Computed values

crystal & space group & case & theory & remark & result & observed \\
\hline
HfZrSnSe6 & P3m1 & - & DFT (PBEsol) & - & density of states within about 0.2 eV of the Fermi level 0.391 states/eV per atom & - \\
Mg5ZnSe3Te3 & P3m1 & -0.75% biaxial strain in the (11-20) plane & HLE17 & - & calculated band gap 2.55 eV & - \\
C10H6Te2 & P-1 & at 0.5 GPa & rVV10 & - & electron effective mass 1.44 m_e & - \\
β-cesium tin bromide & - & - & TASK & - & median energy of the optical transitions 5.434 eV & - \\
ordered Hf₀.₇₅Zr₀.₂₅O₂ & Cm, monoclinic & - & DFT (r2SCAN) & - & formation energy -3.78 eV/atom & - \\
ZrVCu2Ge4 & P4mm & - & WC & - & calculated band gap 0.00 eV & - \\
TiNb2AlC2 & P63/mmc & - & HISS & without LO-TO splitting & highest zone-center phonon 711 cm-1 & - \\
Pt2ZnGe2 & P-3m1 & - & PET-OMat-S (machine-learned potential) & - & elastic constant C44 34.38 GPa; Poisson's ratio (Hill average) 0.395; longitudinal speed of sound in a polycrystal 3.746 km/s; transverse speed of sound in a polycrystal 1.560 km/s; elastic Debye temperature 202.6 K & - \\
Al₃Fe₄Mn & P4/mmm, tetragonal & -2% uniaxial strain along [001] & PBEsol+DMFT & - & largest lasting moment of a d shell in the paramagnet 1.782 μB; largest instantaneous moment of a d shell 2.536 μB & - \\
Pb₃MgS₄ & R-3m, rhombohedral & - & DFT (r2SCAN) & - & hole mass (harmonic mean over directions) 0.213 m_e & - \\
AgCo₄WNb₂ & Pmmm, orthorhombic & - & DFT (r2SCAN) & - & volume 13.4 Å³/atom & - \\
PdNi₁₁Nb₂Ca₂ & I4/mmm, tetragonal & - & DFT (r2SCAN) & - & density of states within about 0.4 eV of the Fermi level 0.790 states/eV per atom & - \\
Ba3CaGe2O8 & P-3m1 & - & DFT (r2SCAN) & - & formation energy -2.78 eV/atom & - \\
Hf3PtS4Te4 & P2/m & - & r2SCAN+D3(BJ) & - & lattice constant a 6.634 Å; lattice constant b 3.748 Å; lattice constant c 12.76 Å; density 7.170 g/cm³; mean distance to the nearest neighbour 2.620 Å; β of the conventional cell 92.30 ° & - \\
AlGa₃Se₃S & P3m1, trigonal & - & TPSSh & - & onset of strong absorption (10 per μm) 3.487 eV; reflectance at 589 nm 22.41 %; refractive index at 589 nm 2.798; extinction coefficient at 589 nm 0.008; refractive index at 193 nm 2.251; extinction coefficient at 193 nm 2.399 & - \\
RuScZr & Pmmm, orthorhombic & - & DFT (r2SCAN) & - & density of states within about 0.4 eV of the Fermi level 0.769 states/eV per atom & - \\
Zn3Cd2S2Te3 & Cm & - & DFT (r2SCAN) & - & hole mass (harmonic mean over directions) 0.397 m_e & - \\
Au7Co & Fm-3m & - & DFT (r2SCAN) & not the ground state & volume 17.0 Å³/atom & - \\
Cd₃HgSeTe₃ & Cm, monoclinic & - & PET-OMAD-S+D3(BJ) (machine-learned potential) & - & volume 31.6 Å³/atom & - \\
C4H10N2O2 & Pnma & +1.6% biaxial strain in the (100) plane, other dimensions held & HSE06+D3 & - & electron effective mass 2.27 m_e & - \\
Al2S3 & I41md & on the lattice of Al2Se3 & DFT (r2SCAN) & - & electron effective mass 0.37 m_e & - \\
Ni₂Cu₂TeO₆ & C2/m, monoclinic & - & DFT (PBEsol) & doubtful & formation energy -0.65 eV/atom & - \\
K2PtBr6 & P4/mnc & +1.5% biaxial strain in the (001) plane & PET-OMAD-S (machine-learned potential) & - & energy relative to the unstrained cell 0.612 meV/atom; mean in-plane stress, positive in tension 0.205 GPa & - \\
lithium hexafluorostannate & P-31m, trigonal & - & DFT (PBEsol) & - & density 4.221 g/cm³; mean distance to the nearest neighbour 1.997 Å; lattice constant a 4.954 Å; lattice constant c 4.564 Å; mean distance from the Sn site to its 6 nearest neighbours 1.994 Å & a = 4.95, c = 4.56 Å (α, Li2ZrF6 type, low-temperature phase) \\